According to PET-OMAD-S (machine-learned potential), Rh<sub>2</sub>Ir<sub>2</sub>ZrY<sub>3</sub> in P4/mmm (SL with (m, n) = (4, 4)) has a C<sub>44</sub> of 47.72 GPa, a Poisson's ratio from the Hill-averaged bulk and shear moduli of 0.366, a polycrystalline P-wave velocity of 4.189 km/s, a transverse acoustic velocity v<sub>T</sub> in polycrystalline form of 1.926 km/s and a Debye temperature from elastic constants of 242.7 K.
According to SevenNet-0 (machine-learned potential), Ti5Cr in P-62m (remark: doubtful: it relaxed to a cell whose proportions differ from the given one's by over 8%) has a C<sub>44</sub> of 23.06 GPa, a max. Γ phonon freq. (computed cell) of 199.2 cm-1, a Poisson's ratio from the Hill-averaged bulk and shear moduli of 0.423, a polycrystalline P-wave velocity of 5.540 km/s, a transverse acoustic velocity v<sub>T</sub> in polycrystalline form of 2.021 km/s and a Debye temperature from elastic constants of 269.3 K.
At the PET-OMat-S (machine-learned potential) level, NiPtFe<sub>4</sub> in P6/mmm shows a C<sub>44</sub> of 48.10 GPa, a max. Γ phonon freq. (computed cell) of 310.1 cm-1, a Poisson's ratio from the Hill-averaged bulk and shear moduli of 0.377, a polycrystalline P-wave velocity of 6.213 km/s, a transverse acoustic velocity v<sub>T</sub> in polycrystalline form of 2.763 km/s and a Debye temperature from elastic constants of 413.8 K.
According to MACE-MPA-0 (machine-learned potential), ScNaS<sub>2</sub> in P3m1 has a C<sub>44</sub> of 17.30 GPa, a Poisson's ratio from the Hill-averaged bulk and shear moduli of 0.258, a polycrystalline P-wave velocity of 5.628 km/s, a transverse acoustic velocity v<sub>T</sub> in polycrystalline form of 3.215 km/s and a Debye temperature from elastic constants of 387.7 K.